First-principles data

When the recoil ejection of SiH from the surface of initially bare Si(111), with adatoms and rest atoms (2×2), then modified (added H: 1.3 per nm²) (9.114 eV center-of-mass recoil of SiH along the outward normal, with its Si atom 1.49 Å below the highest atom and 3 Si-Si bonds to the substrate, cell area 1.54 nm², T = 0 K, one trajectory) is calculated with r2SCAN molecular dynamics, the force pulling the SiH back (at 7.05 fs) is 3.66 eV/Å, the force pulling the SiH back (at 14.73 fs) is 5.27 eV/Å, the force pulling the SiH back (at 23.81 fs) is 3.65 eV/Å, the force pulling the SiH back (at 35.09 fs) is 1.94 eV/Å, the force pulling the SiH back (at 50.49 fs) is 1.42 eV/Å and the force pulling the SiH back (at 70.29 fs) is 0.95 eV/Å.